DFT results

[r2SCAN on HSE06 geometries] m-HfO2, lutetium dopant on a hafnium site, charge +1, spin 1, about C1 symmetry, nucleus: Lu with 7 O at 2.15 to 2.35 Å, part of the defect, 2.35 Å from the atom with the most spin (remark: a lower, rearranged state exists; the isotropic part lacks core polarization): isotropic hyperfine constant a_iso of lutetium-175 = -9.93 MHz, anisotropic ¹⁷⁵Lu hyperfine constant b (A∥ = a + 2b) = 5.07 MHz